DFT results

In8PAs6Sb (#42), Al replacing In (AlIn) (next to 2 As, 1 P and 1 Sb), on 1 of 16 sublattice sites / PBEsol / ΔE_sub: -0.4 eV
RhAg2F8 (C2/m), (100) surface, 4.8 Å film / AM05 / WF: 7.0 eV
BaSrCu2O4 (#2) / r²SCAN (remark: doubtful: it includes the strain energy of another functional's geometry) / ΔE_mix vs. Cmcm SrCuO2 and Cmcm BaCuO2: 14.49 meV per atom
Hf2Ti5N7 (R-3m), Pb substituting for Ti (site 3 of 3), 6.67% Pb / r²SCAN / length of lattice vector a: 3.110 Å / c: 52.60 Å / average nearest-neighbor distance at the 6-coordinate dopant site: 2.380 Å / relative change in volume per atom: 3.784 %
CdSn4Se5(100) (#87), 9.3 Å thin film / WC (remark: doubtful: the cells may differ in a second way, such as a distortion that only some of them made, so their differences needn't come from the stated change) / calculated minimum direct energy gap: 0.930 eV
YAuSi(10-10) (#189), 12.0 Å thin film / LDA / DOS near EF (about ±0.2 eV): 0.339 states/eV per atom
Mg2Pb5Se7 (#2), Na replacing Mg (NaMg), on 1 of 4 sublattice sites / r2SCAN+SOC (remark: doubtful: it includes the strain energy of another functional's geometry) / ΔE_sub: 0.6 eV
Cd4FeOSe4 (I-4), (100) surface, 18.1 Å film / v2-sregTM / DOS near EF (about ±0.2 eV): 0.152 states/eV per atom / spin polarization near EF: -95.95 % / largest local magnetic moment (spin contribution): 3.330 Bohr magnetons
Mg2Ga (#155), neutral interstitial B (B_i), periodic cell with 24 atoms / HSE06 / DOS near EF (about ±0.4 eV): 0.324 states/eV per atom
Pd5Sn (Cmmm), (100) surface, 8.0 Å film / PBEsol / calculated band gap: 0.0 eV
TiSn4Se10 (#12) / rVV10 / lowest ω_opt(Γ) (< 0 if imaginary): -97.50 cm⁻¹
Y3ScAg2 (P4/mmm), (110) surface, 10.0 Å film / LDA (remark: doubtful: it includes the strain energy of another functional's geometry) / specific surface energy: 1.1 J/m2
ZrCr6Ge6 (#191), neutral interstitial C (C_i), periodic cell with 39 atoms / r²SCAN / maximum change in position of a host atom: 0.488 Å
Hf2In5(100) (#127), 10.2 Å thin film / r²SCAN / WF: 3.8 eV
Mg2Pt5Sb (#55), neutral missing Pt atom (VPt) (site 2 of 3), periodic cell with 32 atoms / PBEsol / DOS near EF (about ±0.4 eV): 0.360 states/eV per atom
Ga5Al2Sb7 (#160), neutral antisite Al on the Sb sublattice (AlSb) (site 6 of 7), periodic cell with 42 atoms / PBEsol+D3(BJ) / calculated energy separation between the highest filled and lowest empty states: 0.000 eV